According to DFT-r2SCAN, CaRh4P3 (P4/mmm) has a mean atomic volume of 15.0 Å3/atom.
At the DFT-r2SCAN level, LiPO3 (Pbcn) shows an optical dielectric constant calculated with r2SCAN of 2.38.
At the DFT-HSE06 level, SrAuAs (P63/mmc) shows a calculated band gap of 0.00 eV.
At the DFT-PBE level, La$_3$Ir$_7$B$_2$ (R$\bar{3}$m) shows a mean atomic volume of 16.8 Å3/atom.
According to DFT-r2SCAN, Np$_2$In$_5$Sn (Pbam) has a net magnetic moment μ of 0.00 μB per atom.
At the r2SCAN+U level, MgCoF6 (R-3) shows a largest site-resolved magnetic moment of 0.88 μB, a magnetization of 0.00 T and an E(lowest non-FM order) − E(FM) of 0.0 meV per magnetic atom.
According to DFT-r2SCAN, LiY$_2$CuGe$_2$ (P2$_1$/m) has a theoretical density of 5.65 g cm⁻³, an E$_{hull}$ (compound itself excluded from the hull) of 22 meV atom⁻¹, a crystal binding energy relative to isolated atoms of 4.35 eV per atom and a DOS at E$_F$ of 0.15 per eV per atom.
According to DFT-PBE, MoCrCo$_2$B$_6$ (Amm2) has a net magnetic moment μ of 0.00 μB per atom.
According to r2SCAN+U, Fe3GaO6 (Ima2) has a ΔE$_f$ of -1.75 eV per atom.
At the DFT-r2SCAN level, KBeP (P2$_1$3) shows a mean atomic volume of 20.1 Å3/atom.
At the DFT-r2SCAN level, ScTiIn2 (P4/mmm) shows a mean atomic volume of 20.7 Å3/atom.
At the r2SCANh level, HfTiO4 (Cmmm) shows a calculated lowest direct bandgap of 3.59 eV and a theoretical density of 7.05 g cm⁻³. Experiment gives HfTiO4 (Pbcn) a density of 7.21 g/cm³.
According to DFT-HSE06, Mg$_3$Br$_4$Cl$_2$ (Imma) has a calculated lowest direct bandgap of 5.82 eV.
According to DFT-r2SCAN, ZrRu$_3$B$_2$ (P6/mmm) has a mean atomic volume of 12.6 Å3/atom.
At the DFT-r2SCAN level, Ti2B2C (P63/mmc) shows a B$_0$ of 255 GPa.
At the a study of an altermagnet's splitting in HSE06 (with r2SCAN+rVV10's k-mesh correction) level, Mn$_2$InO$_4$ (Imma) shows an average altermagnetic splitting ⟨ΔE⟩ from HSE06 of 0.067 eV.